Simulation summary

r²SCAN+rVV10//rev-vdW-DF2 gives CN adsorbed on Al-terminated θ-CuAl<sub>2</sub>(001) (simulation cell of 1.46 nm² in the surface plane) (remark: not checked against measurements; the surface itself rearranges) a mean formation energy per adsorbate (4.1 per nm², against CH4(g), NH3(g) and H2(g)) of 2.49 eV and a mean formation energy per adsorbate (6.8 per nm², against CH4(g), NH3(g) and H2(g)) of 2.58 eV.

rev-vdW-DF2 gives CH<sub>3</sub>C* on Ni-terminated δ-Ni<sub>2</sub>Si(100) (b < a < c) (simulation cell of 1.05 nm² in the surface plane) (remark: not checked against measurements; the surface itself rearranges; lies above a mixture of thinner and denser layers in rev-vdW-DF2) a mean formation energy per adsorbate (5.7 per nm², against CH4(g) and H2(g)) of 2.40 eV.

RPBE//rev-vdW-DF2 gives SiCl adlayer on the Pt(111) surface (simulation cell of 1.29 nm² in the surface plane) a mean formation energy per adsorbate (0.8 per nm², against SiH4(g), HCl(g) and H2(g)) of -2.66 eV, a mean formation energy per adsorbate (3.1 per nm², against SiH4(g), HCl(g) and H2(g)) of -2.51 eV, a mean formation energy per adsorbate (6.2 per nm², against SiH4(g), HCl(g) and H2(g)) of -2.33 eV and a mean formation energy per adsorbate (7.0 per nm², against SiH4(g), HCl(g) and H2(g)) of -2.23 eV.

r²SCAN+rVV10//rev-vdW-DF2 predicts that atomic N overlayer on the Co-Si co-terminated (100) face of CoSi (simulation cell of 1.17 nm² in the surface plane) (remark: not checked against measurements; the surface itself rearranges; lies above a mixture of thinner and denser layers in rev-vdW-DF2; the energy of spin polarization is rev-vdW-DF2's; the slab's lower magnetic state isn't used) has a mean formation energy per adsorbate (6.8 per nm², against N2(g)) of 0.07 eV and a mean formation energy per adsorbate (8.5 per nm², against N2(g)) of 0.03 eV.

r²SCAN+rVV10//rev-vdW-DF2 predicts that an adsorbed CH<sub>3</sub>CH(CH<sub>3</sub>)O layer on the Si-terminated (021) surface of C49-phase TiSi<sub>2</sub> (lattice constants a < c < b) (simulation cell of 1.36 nm² in the surface plane) (remark: not checked against measurements) has a mean formation energy per adsorbate (5.2 per nm², against CH4(g), H2O(g) and H2(g)) of 1.23 eV and a mean formation energy per adsorbate (5.9 per nm², against CH4(g), H2O(g) and H2(g)) of 1.44 eV.

optB88-vdW//rev-vdW-DF2 gives an adlayer of Cp on Ni/Si-terminated NiSi(111) (1.54 nm² cell) (remark: not checked against measurements; a forced packing, past saturation) a mean formation energy per adsorbate (4.5 per nm², against CH4(g) and H2(g)) of 5.35 eV and a mean formation energy per adsorbate (5.2 per nm², against CH4(g) and H2(g)) of 5.71 eV.

optB88-vdW//rev-vdW-DF2 gives a C5H5 overlayer on Si-terminated TaSi<sub>2</sub>(10-12) (simulation cell of 1.53 nm² in the surface plane) (remark: not checked against measurements) a mean formation energy per adsorbate (0.7 per nm², against CH4(g) and H2(g)) of 5.19 eV, a mean formation energy per adsorbate (1.3 per nm², against CH4(g) and H2(g)) of 5.26 eV, a mean formation energy per adsorbate (2.0 per nm², against CH4(g) and H2(g)) of 5.31 eV, a mean formation energy per adsorbate (2.6 per nm², against CH4(g) and H2(g)) of 5.34 eV, a mean formation energy per adsorbate (3.3 per nm², against CH4(g) and H2(g)) of 5.47 eV and a mean formation energy per adsorbate (3.9 per nm², against CH4(g) and H2(g)) of 5.52 eV.

optB88-vdW//rev-vdW-DF2 gives CH<sub>2</sub>CHCH<sub>2</sub> adlayer on the Ir(211) surface (simulation cell of 1.09 nm² in the surface plane) (remark: a forced packing, past saturation) a mean formation energy per adsorbate (6.4 per nm², against CH4(g) and H2(g)) of 2.46 eV and a mean formation energy per adsorbate (7.3 per nm², against CH4(g) and H2(g)) of 2.80 eV.

r²SCAN+rVV10//rev-vdW-DF2 predicts that an adlayer of CH on Co(0001) (0.85 nm² cell) (remark: not checked against measurements; its magnetic state may differ from rev-vdW-DF2's) has a mean formation energy per adsorbate (4.7 per nm², against CH4(g) and H2(g)) of 1.41 eV, a mean formation energy per adsorbate (7.1 per nm², against CH4(g) and H2(g)) of 1.41 eV, a mean formation energy per adsorbate (10.6 per nm², against CH4(g) and H2(g)) of 1.47 eV, a mean formation energy per adsorbate (14.1 per nm², against CH4(g) and H2(g)) of 1.60 eV and a mean formation energy per adsorbate (16.5 per nm², against CH4(g) and H2(g)) of 1.66 eV.

r²SCAN+rVV10//rev-vdW-DF2 predicts that I adlayer on the Ru(0001) surface (simulation cell of 1.02 nm² in the surface plane) has a mean formation energy per adsorbate (6.9 per nm², against I2(g)) of -2.45 eV, a mean formation energy per adsorbate (7.9 per nm², against I2(g)) of -2.07 eV and a mean formation energy per adsorbate (8.8 per nm², against I2(g)) of -1.82 eV.

RPBE//rev-vdW-DF2 gives atomic Br adlayer on Si-terminated Mo<sub>3</sub>Si(110) (simulation cell of 1.35 nm² in the surface plane) (remark: not checked against measurements) a mean formation energy per adsorbate (0.7 per nm², against Br2(g)) of -1.32 eV, a mean formation energy per adsorbate (3.0 per nm², against Br2(g)) of -1.34 eV, a mean formation energy per adsorbate (4.4 per nm², against Br2(g)) of -1.31 eV, a mean formation energy per adsorbate (5.9 per nm², against Br2(g)) of -1.31 eV, a mean formation energy per adsorbate (7.4 per nm², against Br2(g)) of -1.17 eV and a mean formation energy per adsorbate (8.9 per nm², against Br2(g)) of -0.96 eV.

r²SCAN+rVV10//rev-vdW-DF2 gives Br adlayer on the Mo(111) surface (simulation cell of 1.2 nm² in the surface plane) (remark: the surface itself rearranges) a mean formation energy per adsorbate (12.5 per nm², against Br2(g)) of -1.92 eV.

r²SCAN+rVV10//rev-vdW-DF2 gives a C5H5 overlayer on Si-terminated CoSi<sub>2</sub>(111) (simulation cell of 1.12 nm² in the surface plane) (remark: not checked against measurements) a mean formation energy per adsorbate (0.9 per nm², against CH4(g) and H2(g)) of 5.89 eV, a mean formation energy per adsorbate (1.8 per nm², against CH4(g) and H2(g)) of 6.01 eV and a mean formation energy per adsorbate (2.7 per nm², against CH4(g) and H2(g)) of 6.11 eV.

RPBE//rev-vdW-DF2 gives an adsorbed CHC layer on Mo–N-terminated β-phase Mo<sub>2</sub>N(001) (simulation cell of 1.08 nm² in the surface plane) (remark: not checked against measurements; the surface itself rearranges; the program warned about an electronic state) a mean formation energy per adsorbate (11.1 per nm², against CH4(g) and H2(g)) of 4.12 eV and a mean formation energy per adsorbate (12.0 per nm², against CH4(g) and H2(g)) of 4.22 eV.

rev-vdW-DF2 gives N(CH<sub>3</sub>)<sub>2</sub> adlayer on Al-terminated Al<sub>3</sub>Ta(110) (simulation cell of 1.4 nm² in the surface plane) (remark: not checked against measurements) a mean formation energy per adsorbate (5.7 per nm², against CH4(g), NH3(g) and H2(g)) of 1.31 eV.

rev-vdW-DF2 predicts that an adlayer of EtCp on Al-terminated RuAl(100) (1.61 nm² cell) (remark: not checked against measurements) has a mean formation energy per adsorbate (0.6 per nm², against CH4(g) and H2(g)) of 5.77 eV, a mean formation energy per adsorbate (1.2 per nm², against CH4(g) and H2(g)) of 5.74 eV, a mean formation energy per adsorbate (1.9 per nm², against CH4(g) and H2(g)) of 5.71 eV, a mean formation energy per adsorbate (2.5 per nm², against CH4(g) and H2(g)) of 5.70 eV, a mean formation energy per adsorbate (3.1 per nm², against CH4(g) and H2(g)) of 5.95 eV and a mean formation energy per adsorbate (4.3 per nm², against CH4(g) and H2(g)) of 6.43 eV.

rev-vdW-DF2 predicts that O adlayer on the Ni(111) surface (simulation cell of 0.85 nm² in the surface plane) (remark: not checked against measurements; a forced packing, past saturation) has a mean formation energy per adsorbate (18.9 per nm², against O2(g)) of -1.01 eV.

r²SCAN+rVV10//rev-vdW-DF2 gives an adlayer of atomic C on Rh(111) (1.01 nm² cell) (remark: a forced packing, past saturation; the slab's lower magnetic state isn't used) a mean formation energy per adsorbate (13.9 per nm², against CH4(g) and H2(g)) of 2.97 eV.

optB88-vdW//rev-vdW-DF2 predicts that an atomic C adlayer on the Sc/Si-terminated ScSi(010) surface (c < a < b) (simulation cell of 1.16 nm² in the surface plane) (remark: not checked against measurements; lies above a mixture of thinner and denser layers in rev-vdW-DF2) has a mean formation energy per adsorbate (3.4 per nm², against CH4(g) and H2(g)) of 2.13 eV and a mean formation energy per adsorbate (5.2 per nm², against CH4(g) and H2(g)) of 2.11 eV.

optB88-vdW//rev-vdW-DF2 gives a layer of adsorbed CN on Mo/Si-terminated tetragonal MoSi<sub>2</sub>(110) (simulation cell of 1.25 nm² in the surface plane) (remark: not checked against measurements; at best metastable in rev-vdW-DF2) a mean formation energy per adsorbate (8.0 per nm², against CH4(g), NH3(g) and H2(g)) of 2.57 eV.

optB88-vdW//rev-vdW-DF2 predicts that (CH<sub>3</sub>)<sub>3</sub>CN adlayer on the W(110) surface (simulation cell of 1.78 nm² in the surface plane) (remark: not checked against measurements) has a mean formation energy per adsorbate (3.9 per nm², against CH4(g), NH3(g) and H2(g)) of 1.07 eV.

rev-vdW-DF2 predicts that the SiH<sub>3</sub> adlayer on the Si-terminated ZrSi<sub>2</sub>(021) surface (c < a < b) (simulation cell of 0.92 nm² in the surface plane) (remark: not checked against measurements) has a mean formation energy per adsorbate (7.6 per nm², against SiH4(g) and H2(g)) of -0.47 eV.

RPBE//rev-vdW-DF2 gives an adlayer of NiCp on Si-terminated NiSi2(111) (simulation cell of 1.54 nm² in the surface plane) (remark: not checked against measurements) a mean formation energy per adsorbate (0.7 per nm², against Ni(s), CH4(g) and H2(g)) of 5.93 eV, a mean formation energy per adsorbate (1.3 per nm², against Ni(s), CH4(g) and H2(g)) of 5.93 eV, a mean formation energy per adsorbate (2.0 per nm², against Ni(s), CH4(g) and H2(g)) of 5.98 eV, a mean formation energy per adsorbate (2.6 per nm², against Ni(s), CH4(g) and H2(g)) of 6.00 eV and a mean formation energy per adsorbate (3.9 per nm², against Ni(s), CH4(g) and H2(g)) of 6.78 eV.

r²SCAN+rVV10//rev-vdW-DF2 gives atomic Cl overlayer on the Al-Ir co-terminated (110) face of IrAl (simulation cell of 1.02 nm² in the surface plane) (remark: not checked against measurements; lies above a mixture of thinner and denser layers in rev-vdW-DF2) a mean formation energy per adsorbate (10.8 per nm², against Cl2(g)) of -1.66 eV.